Computed values

We ran r2SCAN on an N dangling bond + H, backed by two Si, near the interface of Si3N4 on polar GaN faces (Ga-face (0001) GaN/a-Si3N4 interface 1, 5.3 Å into the Si3N4) (remark: one site in one model; this method missed its lab check) and found that its relaxed N-H bond length, charge 0 is 1.024 Å, its harmonic N-H bond-stretching frequency, q = 0 is 3314 1/cm, its N-H stretching-mode wavenumber including anharmonicity, charge state 0 is 3105 1/cm, its harmonic N–D stretching frequency, charge state 0 is 2421 1/cm and its anharmonic stretch wavenumber of the N-D bond, charge 0 is 2311 1/cm.